electron-impact fragmentation of Rh(NH2)(OAc)2 gas into the positive ion Rh(OAc)2⁺ and the negative ion NH2⁻
functional: PBE0-D3(BJ)//ωB97X-D3(BJ)
remark: not checked against measurements; a ground state's spin is unsure
Eth (thermochemical, 0 K): 9.80 eV

gas-phase dissociation allyl → CH2CHCH + H, parent molecule: allyl radical
functional: CCSD(T)//ωB97X-D3(BJ)
remark: not checked against measurements
bond dissociation energy (BDE) at 0 K: 4.66 eV

regular network O atom close to the interface of amorphous HfO2 on amorphous InGaZnO4, 3.3 Å into the amorphous HfO2 from interface 2, total charge +1, reaction: O-H → H on another O, sought towards the channel's middle
functional: r2SCAN meta-GGA
remark: one path at one site in one model; the products have a lower arrangement; not checked against measurements
reverse reaction barrier: 0.18 eV

the gas-phase addition MoOCl3 + HCl → Mo(OH)Cl4
functional: PBE0-D3(BJ)//ωB97X-D3(BJ)
remark: not checked against measurements
activation enthalpy at 298 K relative to the separated reactants on the doublet surface: 37.5 kJ/mol

Ru(CH2C(CH)CH2)* on Al-terminated RuAl(100)
functional: r2SCAN+rVV10//rev-vdW-DF2
remark: the same calculation in rev-vdW-DF2 missed its lab check
formation energy with Ru(s), CH4(g) and H2(g) as reference states: 5.77 eV

amorphous HfSiO4, reaction Si-O + H2 → Si-H + H-O of one molecule with one Si-O bond, at one 1.61 Å bond picked as typical, with the attacked Si bonded to 4 O, and the leaving O to 2 Si at an angle of 136° to the bond
functional: r2SCAN+rVV10
remark: a learned potential made the glass; the highest of 2 saddles; the attacked bond doesn't fully break; a higher saddle may lie on the way
ZPE of the transition state minus that of the free gas and the empty glass: 0.12 eV

gas-phase reaction Zn(OiPr)2 → ZnH(OiPr) + Me2CO
functional: ωB97M(2)//PBE0-D3(BJ)
remark: not checked against measurements
one-step enthalpy of the transition state relative to the reactants at 298 K: 137.3 kJ/mol

reaction SiOC(CH3)(CHC(CH3)(O))* → acac* + Si* on Ru/Si-terminated CsCl-type RuSi(110), acac: acetylacetonate
functional: optB88-vdW//rev-vdW-DF2
remark: the same calculation in rev-vdW-DF2 missed its lab check
Ea from the adsorbed reactant: 0.76 eV